Simulation summary

A neutral Al vacancy (next to 6 Al and 6 Ti) in Ti3Mo2Al2C3 (R3m) (40-atom cell, from the pure elements) was studied in GAM (remark: doubtful: it includes the strain energy of another functional's geometry), where its defect formation enthalpy ΔH_f equals 4.52 eV.
Copper replacing cadmium in InCdAsS (R3m) (1 of 7 replaced) was studied in r²SCAN+rVV10, where its energy of substitution equals 1.51 eV.
Within PBEsol, a neutral Mg vacancy in MgScCu4 (F-43m) (48-atom cell) is found to have a density of states N(E) averaged over approximately E_F ± 0.4 eV of 0.537 states/eV per atom.
A neutral vacancy on the tellurium sublattice (next to 3 Pb and 3 Sn) in Sn2CdPb3Te6 (Pm) (24-atom simulation cell) was studied in PBEsol, where its density of states N(E) averaged over approximately E_F ± 0.4 eV equals 0.196 states/eV per atom.
Germanium replacing carbon in B1 TaC (1 of 27 replaced) was studied in PET-MAD-S 1.6 (machine-learned potential), where its energy of substitution equals 3.43 eV.
The (10-10) surface of SrLa2Cu6 (P6/mmm) (12.8 Å film) was studied in r2SCAN, where its workfunction equals 3.22 eV.
Within HSE06, boron replacing germanium in SrBaGeS4 (P21/m) (with 25% boron) is found to have a calculated largest energy gap near the Fermi level of 2.868 eV and a calculated energy of the lowest unoccupied state relative to the highest occupied state of 0.000 eV.
A neutral vacancy on the nickel sublattice in Ni4PtMo (F-43m) (24-atom simulation cell) was studied in HISS, where its density of states N(E) averaged over approximately E_F ± 0.4 eV equals 0.410 states/eV per atom.
Within HSE06, the (100) In2CuAgSe4 surface (I-42m) (8.9 Å thin film) is found to have an ionization potential (IP) of 6.16 eV.
Y2Pd3RhGe4 (C222) was studied in r²SCAN-L, where its density of states N(E) averaged over approximately E_F ± 0.4 eV equals 0.508 states/eV per atom.
Within r2SCAN, VZrSe4 (P21) (remark: doubtful: it includes the strain energy of another functional's geometry) is found to have a ΔE_f of -0.98 eV/atom.
Within PBEsol, the (10-11) CoIr4 surface (R-3m) (9.3 Å thin film) is found to have a magnetic moment per atom of 0.32 Bohr magnetons per atom.
Nb substituting for Zn in InGaZnO4 (R3m) (1 in 4) was studied in PBEsol (remark: doubtful), where its energy of substitution equals 0.57 eV.
MnRbI3 (P-1) was studied in PBEsol+DMFT, where its maximum dynamically screened moment of a d shell in the paramagnetic state equals 4.815 μB and its largest equal-time local magnetic moment of any d shell equals 4.833 μB.
Within HSE12s, Pt2Rh3Ir2 (C2/m) is found to have a density of states N(E) averaged over approximately E_F ± 0.4 eV of 0.903 states/eV per atom.
the (0001) Pd6La2B surface (P-3m1) (5.3 Å thin film) was studied in HSE12s (remark: doubtful: it includes the strain energy of another functional's geometry), where its γ_surf equals 0.76 J/m^2.
Within vdW-DF2, the (100) surface of Cu2GeSSe2 (Cmc21) (5.8 Å film) is found to have an ionization potential (IP) of 5.44 eV.
the (100) PdV5 surface (C2/m) (17.7 Å thin film) was studied in r2SCAN, where its density of states N(E) averaged over approximately E_F ± 0.2 eV equals 0.910 states/eV per atom.
RbCl2F (P4/mmm) was studied in r2SCAN, where its ΔE_f equals -1.54 eV/atom.
Within TASK, a (100)-cut slab of Al2CaSe4 (~7 Å thick, indexed on the ordered crystal's axes, outermost Se replaced by Te) is found to have an E_vac − E_CBM of 2.35 eV.
Within r2SCAN, V substituting for Mo in Zr2MoCu (Fm-3m) (1 in 8) is found to have a density of states N(E) averaged over approximately E_F ± 0.4 eV of 0.706 states/eV per atom, a spin polarisation in the vicinity of the Fermi level of -2.19 % and a largest on-site spin moment of 2.419 μB.
Within HSE06, the (100) Cd6SSe5 surface (Cmmm) (8.4 Å thin film) (remark: doubtful: it includes the strain energy of another functional's geometry) is found to have a γ_surf of 0.28 J/m^2.
In substituting for Pt in WPt2 (Immm) (5.56% In) was studied in HSE06, where its density of states N(E) averaged over approximately E_F ± 0.4 eV equals 0.408 states/eV per atom.
Li2HCl (R-3m) was studied in PBEsol, where its elastic stiffness constant C13 equals 13.09 GPa, its elastic stiffness constant C33 equals 66.49 GPa, its elastic stiffness constant C44 equals 23.83 GPa, its Voigt-Reuss-Hill Poisson ratio ν_VRH equals 0.233, its polycrystalline longitudinal sound velocity equals 6.257 km s⁻¹ and its transverse wave speed c_T in a polycrystalline solid equals 3.690 km s⁻¹.